Computed values

interstitial Mo in a-SiCN:H with 21 at.% H, Fermi level at mid-gap by DD-PBE0 on r2SCAN geometries (remark: not checked against measurements; the glass is a bond-switching model; no lower charge was tried; the guest binds to a flaw of the glass in some cells) -> q of the most stable charge state 0.00 e
boron arsenide (BAs) (F-43m), P on B's site at the B core of the 90° Shockley partial, Burgers vector 1/6⟨112⟩, line along ⟨110⟩, glide plane (111), core structure: glide set, with the double-period reconstruction, one defect per 13.5 Å of line by HSE06 on r2SCAN geometries (remark: not checked against measurements) -> stable q (core site, EF − EV = Eg/2) 2 e, most stable charge state in the bulk with the Fermi level at mid-gap 2 e, +2/+1 charge-state transition energy in the bulk crystal, away from the dislocation, referenced to the bulk valence band edge 1.01 eV, +1/0 charge-state transition energy in the bulk crystal, away from the dislocation, referenced to the bulk valence band edge 1.43 eV
interstitial La atom in densified a-SiO2, Fermi level at mid-gap by DFT (r2SCAN) (remark: not checked against measurements; the glass is a bond-switching model) -> q of the most stable charge state 1 e
an extra Ru atom in amorphous WO3, Fermi level at mid-gap by DFT (r2SCAN) (remark: not checked against measurements; a learned potential made the glass) -> q of the most stable charge state 3 e
interstitial Ir in amorphous Zr2Al2O7, Fermi level at mid-gap by r2SCAN+rVV10 on r2SCAN geometries (remark: not checked against measurements; a learned potential made the glass) -> q of the most stable charge state 1 e
interstitial In in amorphous Ga2O3, Fermi level at mid-gap by r2SCAN+rVV10 on r2SCAN geometries (remark: not checked against measurements; a learned potential made the glass) -> q of the most stable charge state 3 e
SiC (F-43m), Ga on Si's site at the Si core of the 90° Shockley partial, Burgers vector 1/6⟨112⟩, line along ⟨110⟩, glide plane (111), core structure: glide set, with the double-period reconstruction, one defect per 12.3 Å of line by HSE06 on r2SCAN geometries (remark: not checked against measurements) -> stable q (core site, EF − EV = Eg/2) 1 e, most stable charge state in the bulk with the Fermi level at mid-gap -1 e, +1/-1 charge-state transition energy at the dislocation core, referenced to the bulk valence band edge 1.38 eV, 0/-1 charge-state transition energy in the bulk crystal, away from the dislocation, referenced to the bulk valence band edge 0.25 eV
an extra W atom in organosilicate glass (SiCOH) with CH2 as a quarter of its bridges, Fermi level at mid-gap by DFT (r2SCAN) (remark: not checked against measurements; the glass is a bond-switching model; no lower charge was tried) -> q of the most stable charge state 0.00 e
an extra Ca atom in amorphous Si2N2O, Fermi level at mid-gap by HSE06 on r2SCAN geometries (remark: not checked against measurements; a learned potential made the glass; no lower charge was tried; the guest binds to a flaw of the glass in some cells) -> q of the most stable charge state 0.00 e
gallium antimonide (GaSb) (F-43m), interstitial O at the Ga core of the 90° Shockley partial, Burgers vector 1/6⟨112⟩, line along ⟨110⟩, glide plane (111), core structure: glide set, with the double-period reconstruction, one defect per 17.3 Å of line by HSE06 on r2SCAN geometries (remark: not checked against measurements; an electronic state is unsure) -> stable q (core site, EF − EV = Eg/2) 0.00 e, most stable charge state in the bulk with the Fermi level at mid-gap 0.00 e, +2/0 charge-state transition energy at the dislocation core, referenced to the bulk valence band edge 0.22 eV
sp²-bonded a-BN with one extra Mo atom, Fermi level at mid-gap by DD-PBE0 on r2SCAN geometries (remark: not checked against measurements; the glass is a bond-switching model) -> q of the most stable charge state 1 e
interstitial Pd in amorphous HfO2, Fermi level at mid-gap by DD-PBE0 on r2SCAN geometries (remark: not checked against measurements; a learned potential made the glass) -> q of the most stable charge state 0.00 e
an extra Co atom in amorphous As2Se3, Fermi level at mid-gap by DFT (r2SCAN) (remark: this method missed its lab check; a learned potential made the glass; the guest binds to a flaw of the glass in some cells) -> q of the most stable charge state 0.00 e
interstitial Ru in amorphous ZnSnO3, Fermi level at mid-gap by DFT (r2SCAN) (remark: not checked against measurements; a learned potential made the glass; the cell was lower at charge +3, which isn't counted; charge or spin leaves the guest in some cells) -> q of the most stable charge state 4 e
silicon (Si) (Fd-3m), Co on Si's site at the 90° Shockley partial, Burgers vector 1/6⟨112⟩, line along ⟨110⟩, glide plane (111), core structure: glide set, with the double-period reconstruction, one defect per 15.4 Å of line by HSE06 on r2SCAN geometries (remark: not checked against measurements) -> stable q (core site, EF − EV = Eg/2) 0.00 e, most stable charge state in the bulk with the Fermi level at mid-gap -1 e, 0/-1 charge-state transition energy at the dislocation core, referenced to the bulk valence band edge 0.79 eV, +1/0 charge-state transition energy in the bulk crystal, away from the dislocation, referenced to the bulk valence band edge 0.16 eV, 0/-1 charge-state transition energy in the bulk crystal, away from the dislocation, referenced to the bulk valence band edge 0.53 eV, -1/-2 charge-state transition energy in the bulk crystal, away from the dislocation, referenced to the bulk valence band edge 0.93 eV
Ta_i in CDO (SiCOH), CH3/Si = 2/3, Fermi level at mid-gap by DFT (r2SCAN) (remark: not checked against measurements; the glass is a bond-switching model; a higher charge may be more stable) -> q of the most stable charge state 1 e